DFT results

Task: estimate the r²SCAN result for La4C2Br5 (Immm) (r²SCAN geometry, a < b < c setting) (remark: without dispersion, so weakly bound layers or chains may lie too far apart).
Answer: product of bulk resistivity and electron mean free path for current along a, with constant mean free path 27.1 ×10⁻¹⁶ Ω m², product of bulk resistivity and electron mean free path for current along b, with constant mean free path 265 ×10⁻¹⁶ Ω m², ρλ along the c axis at constant λ 2840 ×10⁻¹⁶ Ω m² and resistivity scaling figure of merit ρλ (constant-λ approximation, from orientation-averaged σ) 73.0 ×10⁻¹⁶ Ω m²

Q: What does HSE give for LaPd2Sb2 (P4/nmm) (cell and coordinates from the r²SCAN meta-GGA)?
A: The product of bulk resistivity and electron mean free path for current along a, with constant mean free path is 18.4 ×10⁻¹⁶ Ω m², the ρλ along the c axis at constant λ is 29.5 ×10⁻¹⁶ Ω m² and the resistivity scaling figure of merit ρλ (constant-λ approximation, from orientation-averaged σ) is 21.1 ×10⁻¹⁶ Ω m².

Q: What does r²SCAN give for D022 Al3Hf (cell and coordinates from the r²SCAN meta-GGA)?
A: The product of bulk resistivity and electron mean free path for current along a, with constant mean free path is 14.8 ×10⁻¹⁶ Ω m², the ρλ along the c axis at constant λ is 16.0 ×10⁻¹⁶ Ω m² and the resistivity scaling figure of merit ρλ (constant-λ approximation, from orientation-averaged σ) is 15.2 ×10⁻¹⁶ Ω m².

Task: estimate the HSE result for Mg2Ir5GeB2 (P4/mbm) (cell and coordinates from the r²SCAN meta-GGA).
Answer: product of bulk resistivity and electron mean free path for current along a, with constant mean free path 39.4 ×10⁻¹⁶ Ω m², ρλ along the c axis at constant λ 16.8 ×10⁻¹⁶ Ω m² and resistivity scaling figure of merit ρλ (constant-λ approximation, from orientation-averaged σ) 27.2 ×10⁻¹⁶ Ω m²

Task: estimate the LAK result for CsCl-type LuZn (cell and coordinates from the r²SCAN meta-GGA).
Answer: ρ₀λ figure of merit in the constant-mean-free-path approximation 11.1 ×10⁻¹⁶ Ω m²

Q: What does LAK give for klockmannite CuSe (P6_3/mmc) (cell and coordinates from the r²SCAN meta-GGA)?
A: The product of bulk resistivity and electron mean free path for current along a, with constant mean free path is 17.7 ×10⁻¹⁶ Ω m², the ρλ along the c axis at constant λ is 113 ×10⁻¹⁶ Ω m² and the resistivity scaling figure of merit ρλ (constant-λ approximation, from orientation-averaged σ) is 24.6 ×10⁻¹⁶ Ω m².

Task: estimate the GGA-PBEsol result for CrP2 (C2/m) (structure optimized with r2SCAN, axes chosen so that a > c > b).
Answer: resistivity scaling figure of merit ρλ (constant-λ approximation, from orientation-averaged σ) 34.4 ×10⁻¹⁶ Ω m²

Q: What does r2SCAN with spin–orbit coupling give for SrPt3Al2 (P6/mmm) (remark: not checked against measurements; the lattice has imaginary phonons at 295 K in one or more functionals)?
A: The product of bulk resistivity and electron mean free path for current along a, with constant mean free path is 45.6 ×10⁻¹⁶ Ω m², the ρλ along the c axis at constant λ is 8.13 ×10⁻¹⁶ Ω m² and the directionally averaged resistivity–mean free path product, constant-λ approximation is 18.0 ×10⁻¹⁶ Ω m².

Q: What does GGA-PBEsol give for Th3P4-type La3Te4 (cell and coordinates from the r²SCAN meta-GGA) (remark: without dispersion, so weakly bound layers or chains may lie too far apart)?
A: The ρ₀λ figure of merit in the constant-mean-free-path approximation is 29.5 ×10⁻¹⁶ Ω m².

Task: estimate the r2SCAN with spin–orbit coupling result for BaPtSn3 (I4mm) (cell and coordinates from the r²SCAN meta-GGA).
Answer: product of bulk resistivity and electron mean free path for current along a, with constant mean free path 22.3 ×10⁻¹⁶ Ω m², ρλ along the c axis at constant λ 26.2 ×10⁻¹⁶ Ω m² and resistivity scaling figure of merit ρλ (constant-λ approximation, from orientation-averaged σ) 23.4 ×10⁻¹⁶ Ω m²

Q: What does GGA-PBEsol give for Mg4Rh7P6 (Im-3m) (cell and coordinates from the r²SCAN meta-GGA)?
A: The ρ₀λ figure of merit in the constant-mean-free-path approximation is 28.8 ×10⁻¹⁶ Ω m².

Task: estimate the LAK result for Hf2PdSb3 (P-4m2) (r2SCAN structure).
Answer: product of bulk resistivity and electron mean free path for current along a, with constant mean free path 15.0 ×10⁻¹⁶ Ω m², ρλ along the c axis at constant λ 59.4 ×10⁻¹⁶ Ω m² and resistivity scaling figure of merit ρλ (constant-λ approximation, from orientation-averaged σ) 20.0 ×10⁻¹⁶ Ω m²